Simulation summary

| Formula | Space group | Case | Method | Remark | Result |
|---|---|---|---|---|---|
| Sr₃Zn₃SeTeS₄ | C2 | - | DSH | - | computed lowest direct band-gap energy E_dir 2.418 eV |
| Mg₃Pt₂Ga₄ | C2/m | - | r²SCAN | - | density of states within about 0.2 eV of the Fermi energy 0.251 states/eV per atom |
| Zn₃STe₂ | P3m1 | - | GGA-PBEsol | without LO-TO splitting | maximum zone-center phonon frequency (no LO-TO splitting) 319 cm^-1 |
| IrFeZn6 | Pmm2 | - | optB86b-vdW | not the ground state | net spin moment 0.23 μ_B/atom |
| C₉H₆FeO₈ | P1̄ | under an applied pressure of 1 GPa | r2SCAN0 | - | computed lowest direct band-gap energy E_dir 4.720 eV |
| Ti2W3O12 | Pbcn | - | GGA-PBEsol | - | density of states within about 0.4 eV of the Fermi energy 0.384 states/eV per atom; spin polarization around the Fermi energy 43.82 %; shear modulus (VRH average) 30.39 GPa; E_Hill 78.76 GPa; maximum atom-resolved spin moment 0.488 μ_B; ν_VRH 0.296 |
| CdHfN₂ | I4₁/amd | - | HSE | - | computed energy band gap 1.61 eV |
| Sc₁₀Sb₃P₅Te₂ | Amm2 | - | r²SCAN | - | D_calc 4.562 g/cm³; nearest-neighbor distance averaged over all atoms 2.657 Å; unit-cell edge length a 5.638 Å; length of lattice vector b 5.639 Å; cell length c 28.05 Å; average of the 6 shortest interatomic distances from the P site 2.752 Å |